Simulation summary

When YCuSeS (space group No. 156) is calculated with r2SCAN+SOC, the Seebeck coefficient at zero doping and T = 900 K is -38 uV/K.